DFT results

[r2SCAN] rhombohedral AuO₂Y (space group R3̄m) (remark: doubtful: two programs disagree under PBEsol): median energy of the optical transitions = 6.663 eV
[HSE06+BSE] tetragonal BrInO₄Sb₂ (space group P4/mmm): median energy of the optical transitions = 5.491 eV
[MN15-L] tetragonal Mg₂Sb₂Sr (space group I4/mmm), fixed SrMg₂Bi₂ cell: median energy of the optical transitions = 3.144 eV
[HSE06] cubic Cl₆NaRb₂Sc (space group Fm3̄m) (remark: doubtful: two programs disagree under PBEsol): median energy of the optical transitions = 11.24 eV
[r2SCAN] cubic AlCaHfIr (space group F4̄3m): median energy of the optical transitions = 2.869 eV
[mBJ] Rb2NaIrO6 (space group Fm-3m): median energy of the optical transitions = 2.256 eV
[r2SCAN] tetragonal S₃Sn₂Sr (space group I4/mmm), fixed CaSn₂S₃ cell: median energy of the optical transitions = 2.078 eV
[r2SCAN] YAgF4 (space group P4/mmm): median energy of the optical transitions = 12.14 eV
[LDA] 1T-stannic selenide (space group P3̄m1): median energy of the optical transitions = 3.544 eV
[HSE06+BSE] tetragonal BrO₄Sb₂Tl (space group P4/mmm): median energy of the optical transitions = 5.212 eV
[mBJ] beta-beryllium monoxide: median energy of the optical transitions = 16.84 eV
[HSE06+BSE] tetragonal Ag₂Se₂Sr (space group I4/mmm): median energy of the optical transitions = 4.120 eV
[HSE06+BSE] cubic NaORb (space group F4̄3m): median energy of the optical transitions = 4.777 eV
[LAK] rhombohedral copper(I) aluminate (space group R3̄m): median energy of the optical transitions = 7.679 eV
[LAK] orthorhombic MgSe₃Sr₂ (space group Immm), fixed Ca₂MgSe₃ cell: median energy of the optical transitions = 6.995 eV
[r2SCAN] CsKMgSe2 (space group I-4m2): median energy of the optical transitions = 5.606 eV